Computed values

formula & symmetry & system & functional & result \\
\hline
Y$_4$Co$_4$InGa & C2 & - & HSE06 & magnetic moment per atom 0.57 Bohr magnetons per atom \\
PdAg8 & I4/mmm & (110) surface, 12.1 Å film & PBEsol & density of states N(E) averaged over approximately E$_F$ ± 0.2 eV 0.243 states/eV per atom \\
Cs$_2$PdS$_2$(100) surface & Cmc2$_1$ & 3.7 Å slab & HSE12+SOC & computed energy band gap 2.06 eV \\
Tl$_2$MnCl$_2$Br$_4$(101) surface & I4/mmm & 22.8 Å slab & SevenNet-0 (machine-learned potential) & surface energy per unit area -0.01 J m⁻² \\